DFT (PBEsol) gives PdPbI6 (R-3m) (+1.5% biaxial strain in the (0001) plane, other dimensions held) an elastic strain energy of 1.602 meV atom⁻¹ and an average in-plane stress (tensile positive) of 0.403 GPa. optB86b-vdW gives tetragonal In3P2Sb (No. 139) a cell volume per atom of 23.6 A^3/atom. HSE06+BSE gives cubic ScB3N4 (No. 215) a binding energy of the lowest Q = 0 exciton of 0.326 eV and a refractive index n at 589 nm with electron-hole interaction of 2.493. HSE06 hybrid DFT predicts that tetragonal Au2InBi (No. 123) (-0.75% strain applied along the [100] axis) (remark: doubtful: the k-mesh, or the interpolation on it, may be too coarse) has a density of states within about 0.2 eV of the Fermi energy of 0.437 states/eV per atom, a mean Fermi velocity ⟨v_F⟩ of 9.195 10⁵ m/s, an elastic strain energy of -0.295 meV atom⁻¹ and a σ_uniaxial (tensile > 0) of 0.594 GPa. DFT-LDA gives GaBSbAs (Pmm2) a density of states within about 0.2 eV of the Fermi energy of 0.048 states/eV per atom. r2SCAN meta-GGA predicts that Zr2Ti2CrN5 (Cm) (spins 120° spiral) has a cell volume per atom of 10.4 A^3/atom. r2SCAN meta-GGA gives La2SbO2 (I4/mmm) (on the lattice of Y2SbO2) a ⟨d_NN⟩ of 2.519 Å and an average of the 4 shortest interatomic distances from the La site of 2.296 Å. DFT (PBEsol) gives Hf2CoRh (P4/mmm) a lowest Γ-point phonon frequency excluding acoustic modes (imaginary reported as negative) of 78.37 cm⁻¹.